First-principles data

ZnTe doped with lithium (10^20.3 cm⁻³) and sulfur (10^20.3 cm⁻³) at a growth temperature of 1000 °C and an anion share of 1
functional: HSE (33% exact exchange) defect energies in mass action
log10 of the holes per cm³: 19.74
log10 of the compensating charge per cm³: 19.44
log10 of the solubility per cm³: 20.50
supersaturation: -0.0358 eV

V2Au6AlC in Pm, no spin
functional: DFT-r2SCAN
volume: 15.3 Å³ per atom